Computed values

Calculations on PdCu8 (I4/mmm) with N12 yield a volume of 12.0 Å³/atom.

With r²SCAN+D3(BJ), we obtain for a neutral Ga vacancy defect (site 2 of 4) in ordered GaSe₀.₇₅S₀.₂₅ (No. 26) (calculated in a cell of 32 atoms) a mean outward shift of the defect site's first shell of neighbours of -0.228 Å and a largest shift of a host atom of 1.351 Å.

With optB88-vdW, we obtain for a neutral Ge vacancy defect (next to 3 Pd) in CuPdLa₂Ge₂ (No. 187) (calculated in a cell of 24 atoms) (remark: doubtful: the cell's symmetry or starting geometry may have kept it from a lower structure) a density of states within about 0.4 eV of the Fermi level of 0.558 states/eV per atom.

Calculations on the (100) surface plane of GaIn₂P₂Sb (No. 119) (slab thickness = 6.3 Å) with r²SCAN yield a surface energy of 0.62 J/m2.

Calculations on a Ga-for-Co substitution in inverse Heusler CoFe₂Ge (sublattice concentration 1/8) with PBEsol yield a substitution energy of 1.43 eV.

Calculations on the (100) surface plane of Au₃BaSi (No. 107) (slab thickness = 9.3 Å) with PBEsol yield a work function of 3.63 eV.

Calculations on the (112̄0) surface plane of ZrHf₂N₂ (No. 160) (slab thickness = 6.4 Å) with PBEsol yield a surface energy of 2.49 J/m2.

With HSE06+D3, we obtain for Sb₂Se₃ (No. 164) a lattice constant a of 4.002 Å, a lattice constant c of 9.971 Å, a density of 5.770 g/cm³, a mean distance to the nearest neighbour of 2.812 Å and a mean distance from Sb to its 6 nearest neighbours of 2.873 Å. Experimentally, Sb2Se3 (orthorhombic, Pnma) has a density of 5.81 g/cm³.

Calculations on MgCdZn2Se4 (P3m1) with TASK yield a calculated widest gap near the Fermi level of 2.619 eV and a calculated gap between filled and empty levels of 2.619 eV.

With r²SCAN, we obtain for Pt substituting for Nb in CrB-type NbB (Cmcm) (1 in 14) a density of states within about 0.4 eV of the Fermi level of 0.297 states/eV per atom.

With r²SCAN, we obtain for Ga₂Pd₂La (No. 129) a lattice constant a of 4.438 Å, a lattice constant c of 9.963 Å, a density of 8.313 g/cm³, a mean distance to the nearest neighbour of 2.682 Å and a shortest distance between two atoms of 2.494 Å.

With PBEsol, we obtain for the (110) surface plane of AuRhMg₂ (No. 123) (slab thickness = 9.1 Å) a work function of 4.37 eV.

Calculations on the (100) surface plane of Al₂Pd₅La (No. 139) (slab thickness = 4.2 Å) with r²SCAN (remark: doubtful) yield a density of states within about 0.2 eV of the Fermi level of 0.516 states/eV per atom.

Calculations on an O-for-F substitution (3-fold site) in orthorhombic perovskite MnKF₃ (No. 62) (doped with 8.33% oxygen) with HSE06 (remark: not the ground state) yield a net spin moment of the cell of 19 μB and a largest spin moment on one atom of 4.436 μB.

With SG4, we obtain for a neutral Mg antisite on the Pd site in Pd₂Mg₄Sr (No. 136) (28-atom cell, μi = μi(pure element)) (remark: doubtful: it includes the strain energy of another functional's geometry) a formation energy of 1.64 eV.

With HSE06, we obtain for Zn₄Mg₂S₅Se (No. 1) a mean distance from Mg to its 4 nearest neighbours of 2.459 Å.

With PBEsol, we obtain for a W-for-Sc substitution (8-fold site) in AgPt₃Sc₄ (No. 166) (sublattice concentration 1/16) a density of states within about 0.4 eV of the Fermi level of 0.737 states/eV per atom.

Calculations on a Bi-for-Al substitution in Al₆Ge₅ (No. 167) (doped with 8.33% bismuth) with N12-SX yield a calculated gap between filled and empty levels of 0.065 eV.

With LDA, we obtain for the (100) surface plane of CoCaSi (No. 129) (slab thickness = 17.4 Å) (remark: doubtful: it includes the strain energy of another functional's geometry) a surface energy of 1.49 J/m2.

Calculations on Mg₆TeSe₅ (No. 12) with r²SCAN yield a bulk modulus of 62 GPa.

With r²SCAN, we obtain for a Cs-for-Ba substitution in In₂Ag₂Ba (No. 67) (sublattice concentration 1/6) a lattice constant a of 6.818 Å, a lattice constant b of 6.844 Å, a lattice constant c of 11.72 Å, a mean distance from the doped site to its 16 nearest neighbours of 3.813 Å and a change in volume per atom of 1.246 %.

Calculations on a P-for-Se substitution (site 2 of 2) in ordered HgS₀.₂₅Se₀.₇₅ (No. 31) (sublattice concentration 1/12) with M08-SO (remark: doubtful) yield a net spin moment of the cell of 1 μB.

Calculations on MgHf4S8 (C2/m) with LDA yield a density of states within about 0.4 eV of the Fermi level of 0.347 states/eV per atom.

Calculations on the (112̄0) surface plane of AuLaO (No. 166) (slab thickness = 6.1 Å) with r²SCAN+D3(BJ)-ATM yield a calculated smallest direct gap of 1.321 eV.